Calculated properties

transition-state theory on optB88-vdW//r2SCAN+rVV10 (no better than guessing on published processes) run on (100)-oriented Ge substrate (2×1, every dimer atom bonded to one H) relative to an amorphous SiO2 substrate (4.1 OH/nm²), initial uptake of RuO4 with no inhibitor, at 10 Pa precursor (remark: r2SCAN+rVV10 missed its lab check on sticking probabilities; first steps on ideal surfaces, not a film's selectivity; one patch of a glass that a learned potential made; the limits are for a further step that takes 1 s or no time; the slab has a lower form; this approach missed its lab check on selectivity) finished: lower-bound log10 uptake selectivity (rate on H-terminated Ge over rate on SiO2) at 150 °C = 10.1, lower-bound log10 uptake selectivity (rate on H-terminated Ge over rate on SiO2) at 250 °C = 9.0, lower-bound log10 uptake selectivity (rate on H-terminated Ge over rate on SiO2) at 350 °C = 8.1, upper-bound log10 relative uptake rate on H-passivated Ge with respect to SiO2 at 150 °C = 22.2, upper-bound log10 relative uptake rate on H-passivated Ge with respect to SiO2 at 250 °C = 21.0, upper-bound log10 relative uptake rate on H-passivated Ge with respect to SiO2 at 350 °C = 20.2